Simulation summary

r²SCAN gives the (010) surface of Mg10Ni3O16 [Cm] (no spin) a surface energy γ of 2.2 J/m². r²SCAN predicts that the (0001) facet of Ti₂BN [P6₃/mmc] has a surface energy γ of 2.6 J/m². r2SCAN+U predicts that the (0 1 0) facet of alpha-copper pyroarsenate has a surface energy γ of 0.7 J/m². r2SCAN+rVV10 gives the (0001) surface of TlSc2S3 [P-3m1] a surface energy γ of 0.3 J/m². r²SCAN predicts that the (1 1 2̄) facet of Ca₂HfSiO₆ [P2₁/c] has a surface energy γ of 1.4 J/m². r²SCAN gives the (10-13) surface of hexagonal diamond Si [P63/mmc] a surface energy γ of 1.6 J/m². In experiments on Si (Fd-3m), the surface energy is 1.23 J/m² ({111} implied). r²SCAN gives the (3 1 0) facet of zircon thorium germanate a surface energy γ of 1.1 J/m². r²SCAN predicts that the (0 0 1) facet of MgCd₂MnTe₄ [I4̄] has a surface energy γ of 0.4 J/m². r²SCAN predicts that the (111) surface of TiSi15C16 [I-43m] (remark: may be polar) has a surface energy γ of 3.7 J/m². r²SCAN predicts that the (0 1 1̄) facet of Ag₈PbMg₁₆CdGa₆S₃₂ [P1] (remark: may be polar) has a surface energy γ of 0.6 J/m². r2SCAN+rVV10 predicts that the (001) surface of MgMoO4 [P-1] has a surface energy γ of 0.6 J/m². r²SCAN gives the (2 1 1) facet of Zn₁₅GeS₁₆ [I4̄3m] (remark: may be polar) a surface energy γ of 0.6 J/m². r²SCAN predicts that the (1 0 0) facet of double perovskite Sr₂CdWO₆ [P2₁/c] (remark: perhaps lowered by a distortion) has a surface energy γ of 1.0 J/m². r2SCAN+rVV10 gives the (1 0 0) facet of Mg₂VN₃ [Cmc2₁] a surface energy γ of 1.5 J/m². r²SCAN predicts that the (0 1 1) facet of Ca₂PbY₂O₄(BO₃)₂ [P2₁/c] has a surface energy γ of 1.0 J/m². r²SCAN gives the (1 0 3) facet of ordered Ta₀.₇₅Nb₀.₂₅Re [I4/mmm] a surface energy γ of 3.7 J/m². r²SCAN predicts that the (1 0 0) facet of Sn₇Nb₁₂O₄₄ [P1̄] has a surface energy γ of 1.1 J/m². r²SCAN gives the (101̄0) facet of SnGeTeS [P6₃mc] a surface energy γ of 0.2 J/m². r²SCAN gives the (100) surface of BaGa4O7 [C2/c] a surface energy γ of 1.1 J/m². r²SCAN predicts that the (1 1 0) facet of La₇SnTa₇MoO₃₂ [P1] has a surface energy γ of 1.0 J/m². r2SCAN+rVV10 predicts that the (001) surface of (CO2)2(SO3) [C2] has a surface energy γ of 0.1 J/m². r²SCAN gives the (1 0 1) facet of ZnGaAl₂SiN₅ [P2₁] a surface energy γ of 2.2 J/m². r²SCAN gives the (001) surface of Sc4TiTaC5 [Cm] a surface energy γ of 2.0 J/m². r²SCAN gives the (1 0 1) facet of La₈LuSc₇SbAsSe₁₂S₈Br₂ [P1] a surface energy γ of 0.7 J/m².